Simulation summary

According to DFT-r2SCAN, CaNi2Si2 (I4/mmm) has an enthalpy of formation of -0.7 eV per atom. According to r²SCAN+U, GeVO4 (#109) has a V/N of 10 Å3/atom. According to AMSET without the carriers' screening of phonons (r²SCAN's bands fitted to HSE06's, with spin-orbit coupling), V2O5 (C2/m) has a ratio of POP to total scattering rate for electrons in the pristine crystal at T = 900 K of 97 %, an n-type power factor anisotropy at 900 K (AMSET, best-axis peak over worst-axis value at the same doping) of 8.8, an n-type PF_max at 900 K (AMSET, best axis) of 4.5 μW/(cm K²), an electrical conductivity σ calculated with AMSET for 10¹⁹ cm⁻³ electron doping at 900 K of 1 S/cm and an electron drift mobility μ computed using AMSET at a carrier density of 10¹⁹ cm⁻³ and 900 K of 1 cm² V⁻¹ s⁻¹. At the r²SCAN+rVV10 level, NF3 (#198) shows an enthalpy of formation of -0.6 eV per atom. At the DFT-HSE06 level, ZnAlGeN3 (#21) shows a theoretical bandgap energy of 3.4 eV. At the DFT-r2SCAN level, LiCa2MgN2 (R3m) shows a V/N of 17 Å3/atom. At the DFT-r2SCAN level, Nd2Be2O5 (#15) shows an enthalpy of formation of -3.3 eV per atom. At the DFT-r2SCAN level, OsTc5N3 (#160) shows a V/N of 11 Å3/atom. At the DFT-r2SCAN level, Ba2Te (#62) shows a mass density of 4.06 g/cm^3, an E_coh per atom of 3.42 eV per atom and a total DOS at the Fermi energy of 0.23 per eV per atom. According to DFT-r2SCAN, Sr3Mg2CdZn3Sb6 (#10) has a modulus of rigidity (G) of 26 GPa and a Young's modulus of elasticity of 66 GPa. According to DFT-r2SCAN, BeTe (#160) has a mass density of 5.01 g/cm^3 and an E_coh per atom of 3.50 eV per atom. Measurements on BeTe (F-43m) find a cohesive energy of 661 kJ/mol (heats of formation). Measurements on BeTe (zincblende, F-43m) find a density of 5.09 g/cm³ (calculated (X-ray) density). At the r²SCAN+rVV10 level, ZrTa2S6 (#162) shows a plasma frequency ω_p along a of 4.22 eV, a plasma frequency ω_p along b of 4.22 eV, a Drude plasma frequency for E ∥ c of 1.29 eV and a largest plasma energy ħω_p along any direction of 4.22 eV. According to DFT-r2SCAN, CaIrSi3 (I4mm) has a net magnetization of 0.0 Bohr magnetons per atom. According to DFT-r2SCAN, the (0 1 0) facet of VB4 (#71) has an electron work function of 5.4 eV. At the DFT-r2SCAN level, Ca4DyO5 (#166) shows an absolute reflectance anisotropy between polarizations at 633 nm of 0 points, an average interband ε_2 from 800 to 2500 nm of 3.4, an average 700–1350 nm optical absorption per particle volume for a small spherical nanoparticle in water of 35.9 μm² per μm³ and an average 400–700 nm optical absorption per particle volume for a small spherical nanoparticle in water of 10.4 μm² per μm³. According to DFT-r2SCAN, TiW3N4 (#221) has a mass density of 13.57 g/cm^3, a formation energy with respect to competing phases of 539 meV per atom and a total DOS at the Fermi energy of 0.58 per eV per atom.